Q: What does HSE06 on r2SCAN+rVV10 geometries give for anatase TiO2:Er,H (1 Er replacing Ti, 1 interstitial H, 16-formula-unit cell) (min-energy config. found, stress = 0, SG Pm) (remark: not checked against measurements; 4f levels left out)?
A: The theoretical E_gap is 3.7 eV.

Task: estimate the ωB97X-D3(BJ) result for the gas-phase reaction Ti(CH3)Cl3 + H2O2 → Ti(CH3)(OOH)Cl2 + HCl.
Answer: bond length r(Ti–Cl) (reactant 1, reacting bond) 2.17 Å, Mayer bond index for the Ti-Cl bond that reacts in the first reactant 1.15, net charge on the Ti atom in reactant 1 by Hirshfeld partitioning 0.45 e, length of the hydrogen–oxygen bond that reacts in the second reactant 0.97 Å and Mayer bond order (MBO) of the reactive H–O bond in the second reactant 0.98

Task: estimate the HISS result for the Zr_Si substitutional defect near the interface of Hf0.5Zr0.5O2(100) in its orthorhombic phase on amorphous SiO2 (1.1 Å deep in the a-SiO2 layer measured from interface 1, bonded to 4 O) (remark: one site in one model; a metastable level in HSE06; involves a charge at which the stack's own anions bond to each other; the same calculation in HSE06 missed its lab check).
Answer: thermodynamic transition level (+2/+1) with respect to the valence band maximum of orthorhombic Hf0.5Zr0.5O2 2.41 eV

Task: estimate the RPBE//rev-vdW-DF2 result for the reaction BF* + H* → HF* + B* on Rh(100).
Answer: barrier height from the separately adsorbed reactants 2.00 eV